First-principles data

When the ordered Hf₀.₅Ti₀.₅Si (110) surface [P2₁/m, No. 11] (9.0 Å thick) is calculated with r²SCAN, the work function φ is 3.3 eV.

When an ultrathin sheet of ordered W₀.₅Mo₀.₅S₂ [Cm, No. 8] (2-layer slab) is calculated with PBE+D3(BJ) (remark: doubtful), the electron affinity (EA) is 4.1 eV.

We ran PBE on a film with its surfaces parallel to the (110) planes of LiZnN (thickness: approx. 10 Å) and found that its ionization potential is 3.7 eV.

When neutral antisite tellurium on the indium sublattice in Ba₂YInTe₅ [P2₁, No. 4] (36-atom host supercell) is calculated with r²SCAN, the average nearest-neighbor outward relaxation at the defect site is 0.134 angstrom and the largest host-atom relaxation distance is 0.216 angstrom.